clean (111)B surface of InAs with 2×2 reconstruction, reaction H2S(g) → SH* + H* (dissociative adsorption) at two atoms of one trimer (bare As and bare As), 1.92 nm² cell by r2SCAN+rVV10 (remark: other bonds change too) => zero-point vibrational contribution to the energy of reaction, with the separated reactants as the zero of energy and the product as the final state 0.04 eV
silicon (100)-(2×1) with a single hydrogen on each dimer atom, etch step (*Ge)(*Si)(*SiH)SiH + H(g) → (*Ge)(*SiH)SiH2 + *Si• (H• breaking the Si-Si back bond; Ge in place of one of the site's Si neighbours), 1.18 nm² cell by r2SCAN+rVV10 => difference in zero-point vibrational energy between the product and the separated reactants 0.19 eV
amorphous SiO₂ terminated with free OH groups at 1.4 per nm², etch step (*O)3Si(OH) + HF(g) + H2O(g) → (*O)2SiF(OH) + *OH + H2O(g) (HF breaking the Si-O back bond, with H2O as the proton's relay), at the Si that starts bonded to O at 1.62, O at 1.63, O at 1.65 and O at 1.66 Å, whose 1.66 Å bond breaks, 1.45 nm² cell by r2SCAN+rVV10 (remark: one patch of a glass that a learned potential made; one site of one small amorphous model; other bonds change too; the surface is metastable, as it has a lower form) => change in zero-point energy from isolated reactants to isolated products 0.12 eV
Hf₂Si₂O₅N₂ glass, reaction Si-O + HF → Si-F + H-O of one molecule with one Si-O bond, at one 1.59 Å bond picked as typical, with the attacked Si bonded to 2 O and 2 N, and the leaving O to 1 Si and 1 Hf at an angle of 171° to the bond by r2SCAN+rVV10 (remark: a learned potential made the glass; other bonds change too; the attacked bond doesn't fully break) => zero-point energy correction to the reaction energy (relative to the free gas and the empty glass) 0.12 eV
H-precovered Si₀.₇₅Ge₀.₂₅(001)-(2×1), reaction site excepted, under −1.0% epitaxial strain to match Si, reaction Ge2H6(g) → GeH3* + GeH3* (dissociative adsorption; GeH3 goes to the Ge atom and GeH3 to the Si atom) at the two atoms of one dimer (bare Si and bare Ge), 2.36 nm² cell by r2SCAN+rVV10 (remark: one random arrangement of the alloy; other bonds change too; the product isn't quite the equation's) => zero-point vibrational contribution to the energy of reaction, with the separated reactants as the zero of energy and the product as the final state -0.02 eV
Ru(0001) with a terrace Cl coverage of 1.0 nm⁻², etch step *RuOCl2 + *Cl → RuOCl3(g) (the Ru is an adatom, and takes Cl from the terrace), 1.01 nm² cell by r2SCAN+rVV10 (remark: the open-shell product is less sure) => ZPE correction to ΔEr to the separated products -0.03 eV
fluorosilicate glass (SiOF) with 7% F (modelled as Si36F8O68), reaction Si-F + HF → Si-F + HF of one molecule with one Si-F bond, at one 1.58 Å bond picked as typical, with the attacked Si bonded to F at 1.58, O at 1.60, O at 1.61 and O at 1.61 Å, and the leaving F to 1 Si by r2SCAN+rVV10 (remark: the glass is a bond-switching model; an exchange, so it measures only a rearrangement of the glass) => ZPE-corrected minus uncorrected reaction energy (relative to the free gas and the empty glass, by-product released to the gas phase) 0.00 eV
bare GaAs (001) face with the α variant of the centered 4×4 reconstruction, reaction In(CH3)3(g) → In(CH3)2* + CH3* (dissociative adsorption; In(CH3)2 goes to the As atom and CH3 to the Ga atom) at the two atoms of one dimer (bare Ga and bare As), the dimer is the middle one of its block, 1.28 nm² cell by r2SCAN+rVV10 => zero-point vibrational contribution to the energy of reaction, with the separated reactants as the zero of energy and the product as the final state 0.08 eV
bare Rh(111), reaction B2H6 → H* + B2H5* (dissociative adsorption), 0.99 nm² cell by r2SCAN+rVV10 (remark: other bonds change too; r2SCAN+rVV10's magnetism here may be an artefact) => zero-point vibrational contribution to the energy of reaction, with the separated reactants as the zero of energy and the product as the final state -0.17 eV
clean silicon (001) surface with a 2×1 reconstruction, reaction NH3(g) → NH2* + H* (dissociative adsorption) at neighbouring atoms of two dimers in one row (bare Ge and bare Ge), 2.36 nm² cell by r2SCAN+rVV10 (remark: a state with two lone dangling bonds may have a lower, spin-polarized form) => zero-point vibrational contribution to the energy of reaction, with the separated reactants as the zero of energy and the product as the final state -0.02 eV
Co(0001) with a terrace Cl coverage of 1.2 nm⁻², etch step *Co + *Cl → CoCl(g) (the Co is an adatom, and takes Cl from the terrace), 0.84 nm² cell by r2SCAN+rVV10 (remark: the open-shell product is less sure) => ZPE correction to ΔEr to the separated products -0.03 eV
α-AlF3(01-12) with one added AlF3 unit, ligand transfer F* + HCOOH → HCOO* + HF, which hands HCOO to the added Al atom (originally bonded to 5 F), 1.92 nm² cell by r2SCAN+rVV10 (remark: the product has a lower form) => change in zero-point energy from the separated reactants to the separated products -0.08 eV
clean a-HfO₂, etch step F2(g) → 2 F (together on 1 Hf) (F2 breaking its F-F bond), 1.19 nm² cell by r2SCAN+rVV10 (remark: one patch of a glass that a learned potential made) => difference in zero-point vibrational energy between the product and the separated reactants 0.08 eV
amorphous Si3N4 with 4.3 NH2 and 4.3 NH per nm², etch step (*N)3Si(NH2) + HF(g) + HF(g) → (*N)2SiF(NH2) + *NH + HF(g) (HF breaking the Si-N back bond, with a second HF as the proton's relay), at a site where one Si atom starts bonded to N at 1.73, N at 1.73, N at 1.79, N at 1.79 Å, 1.16 nm² cell by r2SCAN+rVV10 (remark: its edge-sharing tetrahedra may be unusually reactive; one patch of a glass that a learned potential made; one site of one small amorphous model; the surface is metastable, as it has a lower form) => change in zero-point energy from the separated reactants to the separated products 0.13 eV
W(110) with 0.9 Cl per nm² on its terrace, etch step *WO + *Cl → WOCl(g) (the W is an adatom, and takes Cl from the terrace), 1.13 nm² cell by r2SCAN+rVV10 (remark: the open-shell product is less sure) => ZPE correction to ΔEr to the separated products -0.05 eV
Si₂N₂O glass, reaction Si-O + HBr → Si-Br + H-O of one molecule with one Si-O bond, at one 1.63 Å bond picked for a low transition state and for a low product, with the attacked Si bonded to 3 O and 1 N, and the leaving O to 2 Si at an angle of 120° to the bond by r2SCAN+rVV10 (remark: a learned potential made the glass; the attacked bond doesn't fully break) => zero-point energy correction to the reaction energy (relative to the free gas and the empty glass) 0.16 eV
amorphous In2O3, reaction In-O + HF → In-F + H-O of one molecule with one In-O bond, at one 2.08 Å bond picked for a low transition state, with the attacked In bonded to 5 O, and the leaving O to 3 In at angles of 118° and 119° to the bond by r2SCAN+rVV10 (remark: a learned potential made the glass; other bonds change too; the molecule falls apart with no barrier; the attacked bond doesn't fully break; the energy may include a settling of the glass) => zero-point energy correction to the reaction energy (relative to the free gas and the empty glass) 0.11 eV
amorphous silicon oxycarbide with 9% C and no H (modelled as Si42C10O64), reaction Si-C + NH3 → Si-NH2 + H-C of one molecule with one Si-C bond, at one 1.96 Å bond picked for a low product, with the attacked Si bonded to 3 O and 1 C, and the leaving C to 4 Si at angles of 105°, 106° and 127° to the bond by r2SCAN+rVV10 (remark: the glass is a bond-switching model) => zero-point energy correction to the reaction energy (relative to the free gas and the empty glass) 0.11 eV
sp²-bonded amorphous phase of BN, reaction B-N + HF → B-F + H-N of one molecule with one B-N bond, at one 1.44 Å bond picked as typical, with the attacked B bonded to 3 N, and the leaving N to 3 B at angles of 104° and 120° to the bond by r2SCAN+rVV10 (remark: the glass is a bond-switching model; the molecule falls apart with no barrier) => zero-point energy correction to the reaction energy (relative to the free gas and the empty glass) 0.16 eV
otherwise H-covered (0001) surface of 4H-SiC, reaction SiHCl3(g) → SiHCl2* + Cl* (dissociative adsorption) at two neighbouring top atoms (bare Si and bare Si), 0.98 nm² cell by r2SCAN+rVV10 (remark: its electronic state is in doubt) => zero-point vibrational contribution to the energy of reaction, with the separated reactants as the zero of energy and the product as the final state 0.04 eV
clean Ti(0001), etch step XeF2(g) → F (on 3 Ti) + XeF (on 3 Ti) (XeF2 breaking its Xe-F bond), 1.19 nm² cell by r2SCAN+rVV10 (remark: r2SCAN+rVV10's magnetism here may be an artefact) => difference in zero-point vibrational energy between the product and the separated reactants 0.00 eV
otherwise adsorbate-free GaN(101̄0) surface, reaction CH3* + H* → CH2* + H2(g) (elimination from an adsorbed fragment; the group's H leaves with the other site's H) at two bonded surface atoms (Ga-CH3 and N-H), 1.32 nm² cell by r2SCAN+rVV10 (remark: other bonds change too) => ZPE correction to the reaction energy, with separated products as the final state -0.29 eV
otherwise clean Ge(001)-2×1, strained by −1.5% in its plane, reaction PH2* → PH* + H* (decomposition of an adsorbed fragment; the group's H moves to a surface Ge atom that is two bonds from its site, and its P atom bonds to a surface Ge atom that is two bonds from its site) at the two atoms of one dimer (Ge-PH2 and Ge-H), 2.48 nm² cell by r2SCAN+rVV10 (remark: a state with two lone dangling bonds may have a lower, spin-polarized form) => ZPE correction to the reaction energy -0.02 eV
Nb(110) with 0.8 F per nm² on its terrace, etch step *NbO + *F → NbOF(g) (the Nb is an adatom, and takes F from the terrace), 1.23 nm² cell by r2SCAN+rVV10 (remark: the open-shell product is less sure) => ZPE correction to ΔEr to the separated products -0.05 eV